Calculations on Y₃Si₆N₁₁ (No. 100) with DFT-r2SCAN (remark: without LO-TO splitting) yield a maximum zone-center phonon frequency (no LO-TO splitting) of 1194 cm^-1.

With r2SCAN + SOC, we obtain for p-type carriers in Zn₄P₆N₁₂S (No. 217) a Seebeck coefficient at 900 K and a carrier concentration of 1e+18 cm⁻³ of 840 μV/K, a Seebeck coefficient at 900 K and a carrier concentration of 1e+19 cm⁻³ of 642 μV/K, a Seebeck coefficient at 900 K and a carrier concentration of 1e+20 cm⁻³ of 443 μV/K and a Seebeck coefficient at 900 K and a carrier concentration of 1e+21 cm⁻³ of 245 μV/K.

Calculations on Zn₂Si₂As₃P (No. 5) with r2SCAN + SOC yield an undoped Seebeck coefficient at 900 K in the density-of-states scattering model of 89 μV/K.

Calculations on CaAu2F8 (I422) (at 300 K) with DFT-r2SCAN yield an a-axis phonon thermal conductivity κ_ph of 2.1 W m-1 K-1, a κ_L along b of 2.1 W m-1 K-1 and a lattice part of the thermal conductivity along c of 3.0 W m-1 K-1.

Calculations on Cu₂C₅NH₄SCl (No. 7) with DFT-r2SCAN yield an ε_∞ of 4.22, an ε_ionic of 1.47, an optical refractive index of 2.06, a birefringence δ of 0.369, a normal-incidence reflectance below the band gap of 0.119 and an electronic polarizability volume of 21.4 Å³ per formula unit.

With DFT-r2SCAN, we obtain for DyCoC₂ (No. 38) a plasma frequency of 2.2 eV, a v_F,rms of 0.26 ×10⁶ m/s, a density of states at the Fermi level for both spins of 0.32 per eV per atom, an electron-phonon coupling strength of 0.25, a transport EPC parameter of 0.26 and a phonon energy at 50% of the integrated transport EPC strength λ_tr of 30 meV.

Calculations on CsZn₄(BO₃)₃ (No. 13) (T/K = 600) with DFT-r2SCAN yield a frequency at which the normalised accumulated lattice thermal conductivity reaches 50% of 42 cm^-1 and a frequency at which the normalised accumulated lattice thermal conductivity reaches 90% of 122 cm^-1.

Calculations on BeAs2 (P21/c) with HSE06 + SOC yield an undoped electrical conductivity over relaxation time along the best-conducting direction at 900 K of 0.0061 ×10¹⁸ per Ω m s, an electrical conductivity divided by relaxation time (undoped, second-best conducting axis, 900 K) of 0.0015 ×10¹⁸ per Ω m s and an undoped conductivity-to-relaxation-time ratio in the third most conductive principal direction at 900 K of 0.00052 ×10¹⁸ per Ω m s.

With HSE06 + SOC, we obtain for p-type carriers in Cu₂CdGeTe₂Se₂ (No. 5) a maximum power factor per unit relaxation time (PF/τ) at 300 K of 5.6 ×10¹⁰ W/(m K² s), a maximum power factor per unit relaxation time (PF/τ) at 600 K of 22 ×10¹⁰ W/(m K² s) and a maximum power factor per unit relaxation time (PF/τ) at 900 K of 45 ×10¹⁰ W/(m K² s).

Calculations on p-type carriers in cubic LiRhO₂ with r2SCAN + SOC (remark: The undoped crystal's own electrons and holes change the coefficient by 10 μV/K or more up to 10¹⁸ per cm³ at 900 K, and the second set's often at heavier doping and lower temperature too. Those values hang on the gap, and on giving electrons and holes the same relaxation time. r2SCAN usually makes a gap too narrow. HSE06 gives these bands a gap of 3.38 eV; The holes are so heavy that they may hop rather than move in bands, which the calculation assumes) yield a Seebeck coefficient at 900 K and a carrier concentration of 1e+18 cm⁻³ of 929 μV/K, a Seebeck coefficient at 900 K and a carrier concentration of 1e+19 cm⁻³ of 750 μV/K, a Seebeck coefficient at 900 K and a carrier concentration of 1e+20 cm⁻³ of 552 μV/K and a Seebeck coefficient at 900 K and a carrier concentration of 1e+21 cm⁻³ of 354 μV/K.

Calculations on AgMnO₂ (No. 12) (T/K = 300) with r2SCAN+U yield a κ_lat of 23 W m-1 K-1, a lattice thermal conductivity κ_l in the absence of isotopic disorder of 23 W m-1 K-1, a lattice thermal conductivity of a polycrystal with 100 nm grains of 14 W m-1 K-1, a thermal diffusivity α (lattice only) of 8.8 mm²/s, a C_V of 2.63 MJ/(m³ K) and a heat-capacity-weighted anharmonic phonon linewidth as a percentage of frequency of 1.7.

Calculations on BaBiAlS₄ (No. 11) with r2SCAN + SOC yield an intrinsic charge-carrier density (n_i, 900 K) of 5.8e+15 cm^-3.

Calculations on Rh₂MoO₆ (No. 136) with HSE06 + SOC yield an a-axis electrical conductivity per relaxation time σ/τ of the undoped material at 600 K of 0.024 ×10¹⁸ per Ω m s, an a-axis electrical conductivity per relaxation time σ/τ of the undoped material at 900 K of 0.31 ×10¹⁸ per Ω m s, an undoped conductivity σ along lattice vector c divided by scattering time τ at 600 K of 0.025 ×10¹⁸ per Ω m s and an undoped conductivity σ along lattice vector c divided by scattering time τ at 900 K of 0.31 ×10¹⁸ per Ω m s.

Calculations on SrInF₅ (No. 15) with DFT-r2SCAN yield a Sr phonon band center of 138 cm^-1, an In phonon band center of 179 cm^-1 and a F phonon band center of 290 cm^-1.

Calculations on electron transport in Lu₂Ge₂O₇ (No. 12) with r2SCAN + SOC yield a maximum power factor per unit relaxation time (PF/τ) at 300 K of 2.7 ×10¹⁰ W/(m K² s), a maximum power factor per unit relaxation time (PF/τ) at 600 K of 7.4 ×10¹⁰ W/(m K² s) and a maximum power factor per unit relaxation time (PF/τ) at 900 K of 13 ×10¹⁰ W/(m K² s).

Calculations on electron transport in Mg₃N₂ (No. 167) with HSE06 + SOC yield a Seebeck coefficient at 300 K and a carrier concentration of 1e+18 cm⁻³ of -296 μV/K, a Seebeck coefficient at 300 K and a carrier concentration of 1e+19 cm⁻³ of -122 μV/K and a Seebeck coefficient at 300 K and a carrier concentration of 1e+20 cm⁻³ of -32 μV/K.